PET-OMAD-S (machine-learned potential) gives rhombohedral PbSiC$_2$ (No. 160) an atomic volume of 14.0 Å³ per atom.
MACE-MPA-0 (machine-learned potential) gives ScGa2AlN4 (P-42m) an atomic volume of 12.1 Å³ per atom.
MACE-MPA-0 (machine-learned potential) gives cubic PdAg$_3$ (No. 221) an atomic volume of 17.2 Å³ per atom.
r²SCAN predicts that orthorhombic Sc$_2$YN$_3$ (No. 71) has an atomic volume of 12.5 Å³ per atom.